Calculated properties

| compound | space group | method | result |
|---|---|---|---|
| Ba2NbO3N | Immm | r2SCAN meta-GGA | C44 40.0 GPa; C55 40.4 GPa; C66 84.6 GPa |
| tetragonal Co1 Rh1 V1 Zn1 | P4mm | r2SCAN meta-GGA | modulus of the cobalt nuclear quadrupole coupling e²Qq/h 3.76 MHz; highest pure quadrupole resonance frequency of cobalt 0.802 MHz; Rh-site Vzz -2.66 ×10²¹ V/m²; EFG asymmetry parameter η at the Rh site 0.33; Zn-site Vzz -2.22 ×10²¹ V/m²; EFG asymmetry parameter η at the Zn site 0.29 |
| tetragonal B2 C1 Co2 Gd1 | I4/mmm | r2SCAN meta-GGA | volume-normalised absorption cross-section of a small spherical particle in water over 400–700 nm 16 μm²/μm³; volume-normalised absorption cross-section of a small spherical particle in water over 700–1350 nm 4.7 μm²/μm³ |
| ThSi2-type yttrium disilicide | - | r2SCAN meta-GGA | CIE L* 84; CIE a* -1; b* 7; CIELAB chroma 7 |